DFT results

## amorphous-phase As2Se3, reaction Se-Se + HCl → Se-Cl + H-Se of one molecule with one Se-Se bond, at one 2.35 Å bond picked for a low transition state and for a low product, with the attacked Se bonded to 1 Se and 1 As, and the leaving Se to 1 Se and 1 As at an angle of 92° to the bond
r2SCAN+rVV10 results
remark: this method missed its lab check on reaction energies; a learned potential made the glass
Δ_rG at 25 °C and gas partial pressures of 1 bar each: 0.69 eV
Δ_rG at 400 °C and gas partial pressures of 1 bar each: 1.18 eV
Δ_rG at 900 °C and gas partial pressures of 1 bar each: 1.80 eV